Calculated properties

a single Cu atom adsorbed on a pseudomorphic Zn single layer on Cu(100) was studied in transition-state theory on RPBE with r²SCAN+rVV10's prefactor (remark: not checked against measurements; the added element's arrangement is assumed; the prefactor is assumed, and may be tenfold off), where its per-path rate constant for adatom exchange with a surface atom at 25 °C equals 350000 s⁻¹, its per-path rate constant for adatom exchange with a surface atom at 100 °C equals 8.9e+06 s⁻¹, its per-path rate constant for adatom exchange with a surface atom at 250 °C equals 3.5e+08 s⁻¹ and its per-path rate constant for adatom exchange with a surface atom at 400 °C equals 2.7e+09 s⁻¹.